First-principles data

formula, symmetry, case, functional, remark, energy of formation [eV]
YFePd₆, P4/mmm, "neutral missing iron atom, relative to the pure elements, supercell of 32 atoms", r2SCAN+rVV10, -, 1.92
Hf₄SiN₃, P6₃/mmc, "neutral helium interstitial, relative to the pure elements, supercell of 64 atoms", PET-MAD-S 1.6 (machine-learned potential), -, 2.43
CsCdN3O6, R3, "neutral H interstitial, 33-atom cell, from the pure elements", r²SCAN, -, 0.67
SiTe2, C2/c, "neutral Si interstitial, 36-atom cell, Te-rich", HSE06+D3(BJ), doubtful: it includes the strain energy of another functional's geometry, 2.10
Ga7AlP7As, Cm, "neutral P vacancy (site 6 of 7), 32-atom cell, from the pure elements", LDA, doubtful: it includes the strain energy of another functional's geometry, 3.41
MgHf₃Pd₄, P4/mmm, "neutral nitrogen interstitial, relative to the pure elements, supercell of 32 atoms", r²SCAN, doubtful, -1.92
NbSi, P2₁3, "neutral missing silicon atom, 32-atom cell, Si-rich growth conditions", HSE, doubtful: it includes the strain energy of another functional's geometry, 3.41
Mo₂S₂SeTe, R3m, "neutral molybdenum antisite on the sulfur site (site 2 of 2), relative to the pure elements, supercell of 24 atoms", LDA, doubtful: it includes the strain energy of another functional's geometry, 5.42
Sc5Al3N8, P4mm, "neutral Al vacancy (site 2 of 2), 32-atom cell, from the pure elements", MS-B86bl, doubtful: it includes the strain energy of another functional's geometry, 7.43
In₆AlP₅Sb₂, P1, "neutral oxygen interstitial, relative to the pure elements, supercell of 28 atoms", GGA-PBEsol, -, -2.62
Sc₂PBi, R3m, "neutral missing scandium atom (site 1 of 2), relative to the pure elements, supercell of 28 atoms", PET-OMat-S (machine-learned potential), -, 2.85
VIr8, I4/mmm, "neutral V-on-Ir antisite (next to 11 Ir and 1 V), 27-atom cell, V-rich", rev-vdW-DF2, doubtful: it includes the strain energy of another functional's geometry, -1.28